formula & system & functional & remark & energy of the proposed path's top relative to the gas-phase reactant [eV] \\
\hline
SiH3–Cl bond-breaking step SiH3Cl* → SiH3* + Cl* on Si-terminated TaSi2(10-12) with 7.9 CH3O nm⁻² preadsorbed & simulation cell of 1.53 nm² in the surface plane & r²SCAN+rVV10//rev-vdW-DF2 & the same calculation in rev-vdW-DF2 missed its lab check on clean surfaces' barriers; the layer has a lower arrangement that the search missed; the surface itself rearranges; the search may have missed a lower arrangement of the layer; may include a further rebuilding of the surface; any barrier to entering the layer is left out; no saddle, and the path may rise further & -0.29 \\
the reaction AlH(CH3)2* → AlH(CH3)* + CH3* on Al-terminated γ-TiAl(110) precovered with 3.7 CH3CH(CH3)O per nm² & 1.37 nm² cell & r²SCAN+rVV10//rev-vdW-DF2 & the same calculation in rev-vdW-DF2 missed its lab check on clean surfaces' barriers; the layer rearranges into a higher form than its reference, and a lower one may exist; the search may have missed a lower arrangement of the layer; the barrier may be far too high, as the top wasn't joined to the reactant; any barrier to entering the layer is left out; no saddle, as the path falls straight to the products; the slab's lower magnetic state isn't used; further bonds break past the saddle & -0.79 \\
dissociation of adsorbed NbF5 into adsorbed NbF4 and adsorbed F on the Si-terminated (10-12) surface of NbSi2 precovered with 13.7 F per nm² & simulation cell of 1.53 nm² in the surface plane & rev-vdW-DF2 & this method missed its lab check on clean surfaces' barriers; the surface itself rearranges; the layer rearranges into a higher form than its reference, and a lower one may exist; may include a further rebuilding of the surface; no saddle, and the path may rise further & 2.31 \\
cleavage of IrCl(CO)3* into Ir(CO)3* and Cl* on IrAl(110) with Al/Ir termination and 5.9 preadsorbed Cl per nm² & simulation cell of 1.02 nm² in the surface plane & rev-vdW-DF2 & this method missed its lab check on clean surfaces' barriers; the layer rearranges into a higher form than its reference, and a lower one may exist; the barrier may be far too high, as the top wasn't joined to the reactant; no saddle, as the path falls straight to the products & -1.58 \\
reaction Ni(CH2CHCH2)(Cp)* → Ni(Cp)* + CH2CHCH2* on Ni-terminated δ-Ni2Si(100) (axes b < a < c) precovered with 1.9 CH2CHCH2 per nm² & simulation cell of 1.05 nm² in the surface plane & optB88-vdW//rev-vdW-DF2 & the same calculation in rev-vdW-DF2 missed its lab check on clean surfaces' barriers; the layer rearranges into a higher form than its reference, and a lower one may exist; no saddle was found on the path & -1.44 \\
surface step AlH(CH3)2(ads) → AlH(CH3)(ads) + CH3(ads) on Al/Sc-terminated Al3Sc(111) with a preadsorbed Br coverage of 8.6 nm⁻² & simulation cell of 1.16 nm² in the surface plane & RPBE//rev-vdW-DF2 & no saddle, and the path may rise further & 1.87 \\
reaction Cu(hfac)(cod)* → Cu(cod)* + hfac* on Al-terminated θ-CuAl2(001) precovered with 1.6 CH3CH(CH2)CH3 per nm² & 1.83 nm² cell, cod: 1,5-cyclooctadiene, hfac: hexafluoroacetylacetonate & optB88-vdW//rev-vdW-DF2 & the same calculation in rev-vdW-DF2 missed its lab check on clean surfaces' barriers; the layer has a lower arrangement that the search missed; the layer rearranges into a lower form than its reference; no saddle was found on the path & -3.89 \\
the reaction AlClI2* → AlI2* + Cl* on Al/Co-terminated CoAl(110) precovered with 6.6 Cl per nm² & 0.91 nm² cell & optB88-vdW//rev-vdW-DF2 & the same calculation in rev-vdW-DF2 missed its lab check on clean surfaces' barriers; the program warned about an electronic state; the layer rearranges into a higher form than its reference, and a lower one may exist; any barrier to entering the layer is left out; no saddle was found on the path & -0.38 \\
HCOOH* dissociating to COOH* + H* on Ru(10-15) at 2.4 Me-amd/nm² & 1.69 nm² cell, Me-amd: N,N'-dimethylacetamidinate & optB88-vdW//rev-vdW-DF2 & the same calculation in rev-vdW-DF2 missed its lab check on clean surfaces' barriers; any barrier to entering the layer is left out; no saddle, as the path falls straight to the products & -0.69 \\
surface reaction Si3H8(a) → SiH3SiH2(a) + SiH3(a) on Si-terminated Mo3Si(110) with O preadsorbed at 17.0 atoms nm⁻² & simulation cell of 1.35 nm² in the surface plane & optB88-vdW//rev-vdW-DF2 & the same calculation in rev-vdW-DF2 missed its lab check on clean surfaces' barriers; the layer has a lower arrangement that the search missed; the surface itself rearranges; the program warned about an electronic state; counts from the reactant's rearranged layer; the top may be too high, as its layer is in a higher form than the reactant's; the search may have missed a lower arrangement of the layer; may include a further rebuilding of the surface; no saddle, and the path may rise further & 2.23 \\
reaction Co(CO)3(NO)* → Co(CO)3* + NO* on Co/Si-terminated CoSi(100) precovered with 2.6 N(CH3)2 per nm² & simulation cell of 1.17 nm² in the surface plane & r²SCAN+rVV10//rev-vdW-DF2 & the same calculation in rev-vdW-DF2 missed its lab check on clean surfaces' barriers; the layer rearranges into a higher form than its reference, and a lower one may exist; no saddle, as the path falls straight to the products; the slab's lower magnetic state isn't used & -2.45 \\
decomposition of adsorbed SiCl4 to adsorbed SiCl3 and adsorbed Cl on silicon-terminated C54 TiSi2(111) with 17.6 preadsorbed titanium atoms per square nanometer & simulation cell of 1.36 nm² in the surface plane & rev-vdW-DF2 & this method missed its lab check on clean surfaces' barriers; no saddle, as the path falls straight to the products; a reactant or product has no intact minimum; further bonds break past the saddle & -0.58 \\
decomposition of surface-bound PtF6 to surface-bound PtF5 and F on Si-terminated PtSi(011) (b < a < c) bearing an Si precoverage of 15.8 per nm² & simulation cell of 1.58 nm² in the surface plane & rev-vdW-DF2 & this method missed its lab check on clean surfaces' barriers; the surface itself rearranges; the layer rearranges into a lower form than its reference; the search may have missed a lower arrangement of the layer; no saddle, as the path falls straight to the products; a reactant or product has no intact minimum; further bonds break past the saddle & -7.19 \\
the reaction RuF5* → RuF4* + F* on Ru/Si-terminated CsCl-type RuSi(110) precovered with 10.3 H per nm² & 0.97 nm² cell & optB88-vdW//rev-vdW-DF2 & the same calculation in rev-vdW-DF2 missed its lab check on clean surfaces' barriers; the barrier may be far too high, as the path may not begin at the reactant's lowest pose; the layer rearranges into a higher form than its reference, and a lower one may exist; the barrier may be far too high, as the top wasn't joined to the reactant; no saddle, as the path falls straight to the products & -4.01 \\